Calculated properties

Calculations on Lu on Hf's site in monoclinic HfO2 in P21/c (net spin 2 μB at charge +1 and 1 μB at charge 0) with DD-r2SCAN (remark: the same atoms are lower as another defect) yield a mass-weighted displacement ΔQ between charge states +1 and 0 of 3.26 amu^½ Å and a largest atom displacement on changing charge state, +1/0 of 0.16 Å.